DFT results

- NaBiZn2F8 (Cmmm, #65): r2SCAN electron effective mass 0.89 m_0
- CdPdCl4 (P2_1/c, #14): r²SCAN+rVV10 electron effective mass 1.70 m_0
- BaMgSnTe3 (P21/m): r²SCAN+rVV10 electron effective mass 0.57 m_0
- lanthanum tungsten nitride (R3m, #160): r2SCAN electron effective mass 0.57 m_0
- Na2Co(SeO4)2·2H2O (P-1, #2): r²SCAN+U electron effective mass 0.60 m_0
- AuGaSe2 (I-42m, #121): r²SCAN+rVV10 electron effective mass 0.51 m_0
- EuYAuTe3 (Cmcm, #63): r²SCAN+rVV10 electron effective mass 0.55 m_0
- GdZnSbO (P4/nmm, #129): r2SCAN electron effective mass 0.40 m_0
- Ca2OBrF (C2/m, #12): r2SCAN electron effective mass 0.46 m_0
- Cu2P8Se3Br2 (Pbcm, #57): r²SCAN+rVV10 electron effective mass 0.82 m_0
- Ba2Cu2GaF12 (P-1, #2): r2SCAN electron effective mass 30.00 m_0
- NbV2Al (Fm-3m): r2SCAN electron effective mass 0.50 m_0
- Fe2WO6 (Pnnm): r²SCAN+U electron effective mass 2.90 m_0
- Pb2Mn2CrO9 (P-1, #2): r²SCAN+U electron effective mass 3.20 m_0
- La2B4O9 (P-1, #2): r2SCAN electron effective mass 22.00 m_0
- RbK2NaI4 (P2/m, #10): r²SCAN+rVV10 electron effective mass 0.34 m_0
- Cs4Sn3Br10 (I4/mmm, #139): r²SCAN+rVV10 electron effective mass 0.26 m_0
- RbAl2F7 (P2/m, #10): r2SCAN electron effective mass 0.56 m_0
- C15H14INO (P2_1, #4): r²SCAN+rVV10 electron effective mass 6.70 m_0
- ZnSnP2O7 (P-1, #2): r2SCAN electron effective mass 1.50 m_0
- SrAsF5 (Pbcm, #57): r2SCAN electron effective mass 1.20 m_0
- Tl3Sm2BiSe6 (C2/m, #12): r²SCAN+rVV10 electron effective mass 0.25 m_0
- Bi2FeGaO6 (P2_1/c, #14): r²SCAN+U electron effective mass 12.00 m_0
- K2RaNb2O7 (I4/mmm, #139): r2SCAN electron effective mass 0.49 m_0
- SrCuNb2O6F (I-4m2, #119): r2SCAN electron effective mass 0.58 m_0
- Rb2Ge2O3 (I213): r2SCAN electron effective mass 1.20 m_0
- FrGeF5 (Imma, #74): r2SCAN electron effective mass 0.58 m_0
- Ge2TeI2 (R-3m): r²SCAN+rVV10 electron effective mass 0.60 m_0
- C4H10N8O6Sr (P-1, #2): r²SCAN+rVV10 electron effective mass 15.00 m_0
- NpOAt (P4/nmm, #129): r²SCAN+rVV10 electron effective mass 9.80 m_0
- C22H18Cl4O4 (C2/m, #12): r²SCAN+rVV10 electron effective mass 0.88 m_0
- barium aluminate (Pnma, #62): r2SCAN electron effective mass 0.57 m_0